[MS-PBEl] HfPdZn2 [F-43m], (110) surface, 4.4 Å film (remark: doubtful: it includes the strain energy of another functional's geometry): specific surface energy = 1.42 J/m2
[GGA-PBEsol] Ba2MgF6 [I4/mmm]: K_0 = 65 GPa
[HSE] Zr3GeO8 [I-42m], Li substituting for Ge, 1 in 4: calculated widest band gap in the vicinity of the Fermi level = 3.745 eV, calculated ε(lowest unoccupied) − ε(highest occupied) = 0.317 eV, total magnetic moment per cell = 3 μB, largest local spin magnetic moment μ_spin = 0.565 μB
[rVV10] InCrS3 [Cmc21]: K_0 = 47 GPa